First-principles data

LaBiO4 in C2/c by LDA (remark: doubtful: it includes the strain energy of another functional's geometry) -> formation energy -2.10 eV/atom
Sc6RhTe2 in P31m, neutral Rh-on-Sc antisite (14-fold site), 27-atom cell, from the pure elements by HSE06 (remark: doubtful: it includes the strain energy of another functional's geometry) -> ΔEf -0.33 eV
Nb₁₆CuRh₁₅ in I4/mmm, tetragonal by r²SCAN -> a-axis length 8.036 Å, c-axis length 15.44 Å
La₃Cu₂Zn₇(100) in C2/m, monoclinic, 13.2 Å slab by r²SCAN+SOC (remark: doubtful: it includes the strain energy of another functional's geometry) -> surface formation energy 0.96 J/m²
NaLi2MoF6 in R-3, Cl substituting for F, 1 in 24 by DD-r²SCANH -> theoretical largest Eg near the Fermi energy 7.995 eV, theoretical electronic gap between occupied and empty levels 7.995 eV, total spin moment ms of the cell 12 Bohr magnetons, maximum atom-resolved spin moment 2.042 Bohr magnetons
Ca₂AgIn₅ in I4/mmm, tetragonal, neutral H interstitial, 32-atom supercell by MS-PBEl -> near-Fermi-level density of states (DOS, window half-width ≈ 0.4 eV) 0.422 states/eV per atom
LaBiO₃ in P2₁/c, monoclinic, neutral Bi vacancy, 40 atoms per supercell, pure elements as reference by HSE06 (remark: doubtful: it includes the strain energy of another functional's geometry) -> ΔEf 2.68 eV
SnSi₂Ge₃ in P2₁, monoclinic, neutral Ge vacancy (next to 3 Si and 1 Sn), 24 atoms per supercell, pure elements as reference by r²SCAN -> ΔEf 2.22 eV
Co3AuSn2, (10-10) film, about 11 Å thick (on the ordered crystal's own axes) by PBEsol+DMFT -> largest long-lived d-shell local moment in the paramagnetic state 1.122 Bohr magnetons, max. instantaneous d moment 1.650 Bohr magnetons, mass enhancement m*/m 2.378
K₄RuN₆O₁₂ in R3̄, rhombohedral, neutral Ru self-interstitial, 46 atoms per supercell, pure elements as reference by r²SCAN -> ΔEf 2.02 eV
Sc₄AuGa₃ in P4/mmm, tetragonal by SevenNet-l3i5 (machine-learned potential) (remark: without LO-TO splitting) -> top zone-centre optical mode 213 1/cm
Ir₆Zn₃AlGa₂ in Cmmm, orthorhombic by HSE06 -> formation energy -0.59 eV/atom
rhombohedral BiAlO₃, substitutional Ta on the Al site, site fraction 1/8 by PET-MAD-S 1.6 (machine-learned potential) -> energy of substitution 1.40 eV
ZrSnS4 in Pmc21, sheet, 1 layer by LAK (remark: doubtful: it includes the strain energy of another functional's geometry) -> formation energy -1.07 eV/atom
In₆GaBi₂(110) in C2/m, monoclinic, 9.3 Å slab by HSE06 -> WF 3.91 eV
CaMn2NP in Cmcm, (100) surface, 5.3 Å film by PBEsol -> total magnetic moment per atom 0.61 μB/atom
AgLiMnAsTe₄ in I4̄, tetragonal by PET-OMat-S (machine-learned potential) -> G_VRH 6.34 GPa, isotropic Young's modulus in the Voigt–Reuss–Hill (VRH) scheme 17.79 GPa, maximum zone-centre phonon frequency ω_max of the modelled cell 318.9 1/cm, isotropic Poisson ratio (VRH) 0.402, longitudinal acoustic velocity (polycrystalline average) 2.796 km s⁻¹, transverse acoustic velocity vT in polycrystalline form 1.131 km s⁻¹
SnGeSi₄N₈ in I4̄, tetragonal, neutral antisite Si on the N sublattice (next to 2 Si), 28 atoms per supercell, pure elements as reference by SevenNet-0 (machine-learned potential) -> ΔEf 5.23 eV
CaAuIn in Pnma, (100) surface, 3.6 Å film by HSE06 -> WF 2.86 eV
MnB₄(010) in Pnnm, orthorhombic, 16.0 Å slab by mBEEF -> near-Fermi-level density of states (DOS, window half-width ≈ 0.2 eV) 0.134 states/eV per atom, maximum atom-resolved spin moment 1.767 Bohr magnetons
HfZr₂TiS₂O₆ in C2, monoclinic by SevenNet-l3i5 (machine-learned potential) -> volume 17.2 Å3/atom
TiTa₂Nb₃Ge₃ in R3, rhombohedral by PBEsol -> theoretical density 9.512 g cm⁻³, nearest-neighbor distance averaged over all atoms 2.608 Å, a-axis length 5.683 Å, c-axis length 16.97 Å, average distance between Nb and its 6 nearest neighbours 2.702 Å, average distance between Ta and its 6 nearest neighbours 2.706 Å
Rb₄SSe in P4/mmm, tetragonal by HISS -> theoretical direct band gap 3.127 eV
CaIr₂SiGe(100) in I4mm, tetragonal, 6.2 Å slab by v2-sregTM -> WF 4.38 eV